## CrSe$_3$Si (R$\bar{3}$), calculated at 600 K
r²SCAN+rVV10 results
median phonon MFP for thermal transport: 59 nm
median group velocity of heat-carrying phonons: 2.8 km s⁻¹
median τ$_{ph}$ (heat carriers): 19 ps

## Cr$_4$MnTe$_8$Zn (F$\bar{4}$3m), calculated at 300 K
r²SCAN+rVV10 results
median phonon MFP for thermal transport: 130 nm
median group velocity of heat-carrying phonons: 1.9 km s⁻¹
median τ$_{ph}$ (heat carriers): 61 ps

## melilite-type Be$_2$Nd$_2$O$_7$Si, calculated at 300 K
DFT-r2SCAN results
median phonon MFP for thermal transport: 87 nm
median group velocity of heat-carrying phonons: 3.7 km s⁻¹
median τ$_{ph}$ (heat carriers): 24 ps

## Cs$_2$O$_9$V$_4$ (P4$_2$/m), calculated at 300 K
r²SCAN+U results
median phonon MFP for thermal transport: 3.2 nm
median group velocity of heat-carrying phonons: 1.8 km s⁻¹
median τ$_{ph}$ (heat carriers): 2.3 ps

## CuRu2(P2O7)2 (P-1), at 300 K
DFT-r2SCAN results
median phonon MFP for thermal transport: 23 nm
median group velocity of heat-carrying phonons: 3.0 km s⁻¹
median τ$_{ph}$ (heat carriers): 8.0 ps

## MgO$_6$SnTe (P$\bar{3}$1c), calculated at 600 K
DFT-r2SCAN results
median phonon MFP for thermal transport: 16 nm
median group velocity of heat-carrying phonons: 3.3 km s⁻¹
median τ$_{ph}$ (heat carriers): 4.1 ps

## Al$_2$MgSe$_4$ (I$\bar{4}$2m), calculated at 300 K
r²SCAN+rVV10 results
median phonon MFP for thermal transport: 69 nm
median group velocity of heat-carrying phonons: 2.2 km s⁻¹
median τ$_{ph}$ (heat carriers): 27 ps

## N$_3$SrW (C2/m), calculated at 300 K
DFT-r2SCAN results
median phonon MFP for thermal transport: 40 nm
median group velocity of heat-carrying phonons: 2.5 km s⁻¹
median τ$_{ph}$ (heat carriers): 14 ps